According to scalar-relativistic r2SCAN, an isolated neutral Y–Pt atom pair (projectile: Pt, target: Y at rest, energy: lab frame, scattering: classical, potential: repulsive part, state: lowest found) (remark: not checked against measurements) has a nuclear stopping cross section (at 319 eV) of 677 eV Å², a nuclear stopping cross section (at 958 eV) of 1370 eV Å², a nuclear stopping cross section (at 3194 eV) of 2680 eV Å² and a nuclear stopping cross section (at 9583 eV) of 4450 eV Å². At the rev-vdW-DF2 level, the reaction Mo((CH3)3CN)2(N(CH3)2)(NH2)* → Mo((CH3)3CN)2(N(CH3)2)* + NH2* on Mo/N-terminated β-Mo2N(001) (remark: the program warned about an electronic state) shows a Mo-N distance in the transition state (breaking bond) of 3.10 Å, a magnitude of the transition state's imaginary frequency (rigid slab) of 206 cm-1, a net Bader charge on the adsorbate in the transition state of -1.44 e and a zero-point correction to the forward barrier of -0.04 eV. At the HSE06 on r2SCAN geometries level, a Zn atom (bonded to 4 O; to 5 O without the defect; 3.86 Å from the defect) at interstitial H (charge -1; as H on metal; nearest metals Ga at 1.5 Å, Ga at 1.9 Å, Ga at 3.1 Å, Ga at 3.6 Å and In at 3.8 Å) in amorphous In-Ga-Zn oxide (In:Ga:Zn = 2:3:1) (remark: such values missed their lab check; a learned potential made the glass; usually not the lowest form at this charge; includes a lasting rearrangement of the glass) shows a quadrupole coupling C_Q of ⁶⁷Zn of -27.0 MHz. At the harmonic transition-state theory on optB88-vdW//rev-vdW-DF2 level, SiHN(CH3)2* → N(CH3)2* + SiH* on Mo(321) (remark: the same calculation in rev-vdW-DF2 missed its lab check on barriers; further bonds break past the saddle) shows a log10 of the forward rate constant in s⁻¹ (200 °C) of 10.8, a log10 of the forward rate constant in s⁻¹ (300 °C) of 11.2, a log10 of the forward rate constant in s⁻¹ (400 °C) of 11.5 and a log10 of the backward rate constant in s⁻¹ (300 °C, per site at unit coverages) of 3.7. According to PBE0-D3(BJ)//ωB97X-D3(BJ), the oxidative addition CuI(g) + NH3(g) → CuH(NH2)I(g) (remark: the same calculation in ωB97M-V missed its lab check on transition metals' reaction enthalpies; a species has a lower, rearranged form; a species is a high-lying triplet, not what would really form) has a reaction enthalpy at 298 K of 197.2 kJ/mol. At the r2SCAN level, an In atom (bonded to 4 O; to 5 O without the defect; 2.59 Å from the defect) at an O vacancy holding one H (charge +1; as H on metal; the missing O was bonded to 3 In and 1 Zn; nearest metals Zn at 1.8 Å, In at 2.2 Å, In at 2.4 Å, In at 2.6 Å and In at 3.2 Å) in amorphous oxide with a metal composition of In:Ga:Zn = 2:1:2 (remark: not checked against measurements; a learned potential made the glass; without the cell's charged background, about 0.2 eV higher per unit of positive charge; with the core hole its sign may differ) shows an initial-state In 1s binding-energy shift (relative to its element's mean in the defect-free film) of 0.46 eV and an initial-state In 1s binding-energy shift (relative to the same atom without the defect) of 0.21 eV. According to r2SCAN+rVV10//rev-vdW-DF2, the reaction Ru(cyclo[C(CHCH3)CHCHCHCH])(EtCp)* → Ru(EtCp)* + cyclo[C(CHCH3)CHCHCHCH]* on Ru(10-11) (remark: this method puts whole depositions too far uphill) has a reaction energy (each species adsorbed separately) of -0.71 eV. According to PBEsol on HSE06 geometries, a F_{O}-Sn_{Si} pair in α-quartz SiO2 (P3221, #154) (charge 0, spin 1/2, about C1 symmetry, nucleus: Si with 4 O at 1.59 to 1.62 Å, 3.31 Å from the atom with the most spin) (remark: the isotropic part lacks core polarization) has an isotropic ²⁹Si hyperfine coupling a of -8.42 MHz and an axial ²⁹Si hyperfine coupling b (A∥ = a + 2b) of -1.44 MHz. According to LAK on r2SCAN geometries, an In atom (with a share of the trapped electrons; neighbours O at 2.08, 2.27 and 2.52 Å; nearest metal Ga at 2.68 Å; 3.38 Å from the defect) at an O vacancy holding one H (charge -1; as H on metal; the missing O was bonded to 2 In, 1 Ga and 1 Zn; nearest metals Zn at 1.9 Å, Ga at 2.0 Å, In at 2.6 Å, In at 2.8 Å and Ga at 3.2 Å) in low-density amorphous InGaZnO4 (5.53 g/cm³) (remark: such values missed their lab check, which had only other elements; a learned potential made the glass; metals trap two of the electrons, and in HSE06 such forms are almost never as stable as charge +1) has a quadrupole coupling C_Q of ¹¹⁵In of -533 MHz and a field-gradient asymmetry η of 0.30. According to r2SCAN-D4//ωB97X-D3(BJ), gaseous MoCl5(NHtBu) (name: (tert-butylamido)pentachloromolybdenum) (remark: not checked against measurements; the neutral has a lower form; the ion is at best metastable) has an adiabatic ionization energy (the cation is rearranged) of 8.36 eV. At the r2SCAN+rVV10 level, a Pca2_1 ZrO2 (011) slab in vacuum (8 cation layers) (polar c axis, coverage of 3 HF per 38 Å² on each face) (remark: not checked against measurements) shows a mean bond length of F bound to 1 cation (at the polarization's negative face) of 1.98 Å, a mean Bader charge of F bound to 1 cation (at the polarization's negative face) of -0.73 e, a mean bond length of F bound to 2 cations (at the polarization's negative face) of 2.11 Å, a mean Bader charge of F bound to 2 cations (at the polarization's negative face) of -0.79 e, a mean bond length of O bound to 3 cations (at the polarization's negative face) of 2.07 Å and a mean Bader charge of O bound to 3 cations (at the polarization's negative face) of -1.28 e. At the transition-state theory on optB88-vdW//r2SCAN+rVV10 (no better than guessing on published processes) level, the initial uptake of tetrakis(dimethylamido)hafnium after the inhibitor aniline (100 Pa; a full layer wherever it stays) on bare W(110) versus β-Si3N4(0001) with 6.0 OH and 6.0 NH per nm² (precursor at 10 Pa) (remark: r2SCAN+rVV10 missed its lab check on sticking probabilities; first steps on ideal surfaces, not a film's selectivity; the slab has a lower form; this approach missed its lab check on selectivity; uptake on W(110) is rough) shows a log10 of the uptake rate on W(110) over that on hydroxylated Si3N4 (150 °C) of -4.1, a log10 of the uptake rate on W(110) over that on hydroxylated Si3N4 (250 °C) of -5.4 and a log10 of the uptake rate on W(110) over that on hydroxylated Si3N4 (350 °C) of -6.2. At the r2SCAN+rVV10 level, polar orthorhombic (Pca21) ZrO2 with Ge on 6.25% of the cation sites ((111) film at +1% biaxial strain, one quasi-random Zr30Ge2O64 cell) shows a volume per cation site of 34.13 Å³, a mean polar displacement of the anions from their fluorite sites of 0.222 Å and a mean in-plane stress (positive if tensile) of 2.3 GPa. At the r2SCAN+rVV10//rev-vdW-DF2 level, the dissociation of adsorbed SiCl3N(CH3)2 into adsorbed SiCl2N(CH3)2 and Cl on the Co/Si-terminated CoSi(100) surface (remark: the same calculation in rev-vdW-DF2 missed its lab check; an adsorbed state has a lower form, perhaps behind a barrier; DFT didn't follow the whole path; the slab's lower magnetic state isn't used) shows an activation barrier from the adsorbed reactant of 0.26 eV. At the LC-ωPBE-D3(BJ)/SMD//B3LYP-D4 level, the aqueous cleavage of the Si-H bond of Si(OSiH3)3-H (a cluster model of silicon's native oxide) by F⁻ (microsolvated by 3 extra waters, 1 mol/L etchant, associative route) (remark: this method missed its lab check) shows a Gibbs energy of the reactant complex relative to the separated reactants (25 °C) of 50.7 kJ/mol, a Gibbs energy of the intermediate relative to the separated reactants (adduct, 25 °C) of 38.0 kJ/mol, a Gibbs energy of the second transition state relative to the separated reactants (Si-O forms, Si-H breaks and 2 H transfers, 25 °C) of 85.4 kJ/mol and a Gibbs energy of the product complex relative to the separated reactants (25 °C) of -45.9 kJ/mol. At the HSE06 (partly with r2SCAN force constants) + T-matrix and Boltzmann transport level, Ru on Al's site in zinc-blende AlAs (F-43m) (charge +1, no free-carrier scattering, 1e20 defects/cm³) (remark: the same calculation in r2SCAN missed its lab check on dopants that give free carriers; the defect's scattering is probably a little low) shows a lattice thermal conductivity at 200 K of 62.3 W/(m K), a lattice thermal conductivity at 400 K of 35.8 W/(m K) and a lattice thermal conductivity at 600 K of 25.4 W/(m K). According to r2SCAN, polar orthorhombic (Pca21) HfO2 ((011) epitaxial film, in-plane biaxial strain -2%) (remark: not checked against measurements) has a mean static permittivity (at fixed strain) of 20.4, a static permittivity normal to the film (at fixed strain) of 22.3, a mean optical permittivity of 4.73, a static permittivity along the long axis a (at fixed strain) of 17.9, a static permittivity along b (at fixed strain) of 22.7 and a static permittivity along the polar axis c (at fixed strain) of 20.8. According to ωB97M-V//PBE0-D3(BJ), the gas-phase reaction ZrBr4 + NH3 → ZrBr3(NH2) + HBr (remark: not checked against measurements) has a reaction enthalpy at 298 K of 73.0 kJ/mol, a Gibbs energy of reaction at 298 K and 1 bar of 62 kJ/mol, a Gibbs energy of reaction at 500 K and 1 bar of 54 kJ/mol and a Gibbs energy of reaction at 700 K and 1 bar of 44 kJ/mol. At the rev-vdW-DF2 level, Al/Ir-terminated IrAl(110) with one Ir atom 0.3 Å below the surface replaced by Ti shows a height of Ti above the clean surface's top atoms of -0.11 Å, a displacement of Ti from the lattice site of 0.14 Å, a distance from Ti to the nearest Ir of 2.65 Å, a distance from Ti to the nearest Al of 2.73 Å, a Bader charge of Ti of 1.18 e and a largest displacement of a host atom of 0.37 Å. At the rev-vdW-DF2 level, an ordered monolayer of the thiol C4H10S (R-SH → RS* + H*, R = butyl, H* on a surface anion) on bare wurtzite ZnO(10-10) (Γ = 4.47 molecules nm⁻², 3/cell) (remark: this kind of calculation missed its lab check) shows a monolayer thickness (from the uncoated surface's top atom to the molecules', not counting H) of 6.2 Å. At the LAK + Landauer transport level, F in an interstitial site of the Σ3 (111)[1-10] symmetric tilt boundary of CsCl-type RuAl (areal solute density 6.49 atoms/nm²) (remark: the same calculation in r2SCAN missed its lab check on pure metals' clean boundaries; the functionals differ widely on the added resistance; may not be converged) shows a specific resistance added to the clean boundary's of 0.37 fΩ m², a specific resistance of 1.90 fΩ m², a mean electron reflection probability of 72.5 % and a Landauer conductance per area of 0.3819 ×10¹⁵ S/m². According to B2GP-PLYP-D3(BJ)//ωB97X-D3(BJ), electron ionization of gaseous SeH(NH2) with neutral loss of SeH to leave NH2⁺ and 2 free electrons (remark: not checked against measurements) has a thermochemical threshold energy at 0 K of 13.35 eV. At the scalar-relativistic LDA level, an isolated pair of neutral H and Ir atoms (lowest electronic state found, head-on collision, by centre-of-mass energy) (remark: not checked against measurements) shows a distance of closest approach (at 300 eV) of 0.3728 Å, a distance of closest approach (at 1000 eV) of 0.2244 Å and a distance of closest approach (at 3000 eV) of 0.1307 Å. At the ωB97M-V//ωB97X-D3(BJ) level, the gas-phase dissociation EtSH⁺ → CH2CH2SH⁺ (rearranged) + H (parent molecule: ethanethiol) (remark: not checked against measurements) shows a dissociation energy at 0 K of 1.73 eV. According to r2SCAN, an In atom (with a share of the trapped electrons; neighbours O at 2.12, 2.12, 2.13 and 2.58 Å; nearest metal In at 2.73 Å; 4.97 Å from the defect) at interstitial H (charge -1; as a hydroxyl; nearest metals In at 2.7 Å, In at 2.8 Å, In at 2.9 Å, Ga at 2.9 Å and Ga at 2.9 Å) in amorphous oxide with a metal composition of In:Ga:Zn = 2:1:1 (remark: not checked against measurements; a learned potential made the glass; metals trap two of the electrons, and in HSE06 such forms are almost never as stable as charge +1; includes a lasting rearrangement of the glass; without the cell's charged background, about 0.2 eV higher per unit of positive charge; with the core hole its sign may differ) has an initial-state In 1s binding-energy shift (relative to its element's mean in the defect-free film) of 0.14 eV and an initial-state In 1s binding-energy shift (relative to the same atom without the defect) of -0.16 eV. At the r2SCAN-D4//ωB97X-D3(BJ) level, gaseous RuS⁻ (quartet, anion of: ruthenium monosulfide) shows an electronic energy of the sextet relative to the quartet of 0.34 eV. At the LDA on PBEsol geometries level, antisite mixing between the sublattices of intermetallic Al3Ti (I4/mmm, #139) (DO22 structure, LRO = 0.00, vs. 1 when fully ordered and 0 for random site occupancy) (remark: a cell changed shape, which a film might not allow) shows a density of states at the Fermi level of 0.65 states/(eV atom) and an energy above the perfect crystal of 0.218 eV/atom. According to rev-vdW-DF2, an ordered monolayer of the alkyne C20H38 (R-C≡CH → RCC* + ½ H2, R = octadecyl) on clean copper (100) surface (Γ = 3.94 molecules nm⁻², 1/cell) (remark: this kind of calculation missed its lab check; such tilts were far too large) has a tilt of the tails from the surface normal of 47 degrees. At the RPBE level, tin at the coincidence-lattice interface of copper (111) with the titanium-terminated (111) face of TiN (A = 0.66 nm² per solute, coincidence lattice of 4:3 surface meshes, azimuthal rotation 30°, TiN strained by -2.4% and -2.4%) (remark: the same calculation in r2SCAN missed its lab check; an idealized interface, with no sites tried inside the TiN; the conductor would break within itself first) shows a Rice-Wang change in the work of separation per solute atom (negative if embrittling) (solute on the TiN fracture surface) of -0.94 eV. According to r2SCAN, the ISF lying in the (111) plane of Si (Fd-3m, #227) (at an electron carrier density n_e of 2×10^20 cm^-3) has an expansion normal to the fault of 0.034 Å. According to rev-vdW-DF2//r2SCAN+rVV10, an inhibitor layer of butanal (bound by butanal → C4H8O*, opening a bond of the surface) on amorphous Si3N4 with 4.3 NH2 and 4.3 NH per nm² (1.16 nm² cell) (remark: r2SCAN+rVV10 missed its lab check on layers' densities and losses; one more molecule would fit; one patch of a glass that a learned potential made; the slab has a lower form; this layer may not form) has a reaction energy per added molecule (from 0 to 0.9 per nm²) of -1.47 eV and a reaction energy per added molecule (from 0.9 to 1.7 per nm²) of -0.89 eV. According to r2SCAN-D4//PBE0-D3(BJ), the gas-phase reaction SiMe2Cl2 + H2O → SiMe2Cl(OH) + HCl (remark: not checked against measurements; the barrier from the reactants' complex may be much higher) has an activation enthalpy at 298 K (one step, from separated reactants) of 57.5 kJ/mol.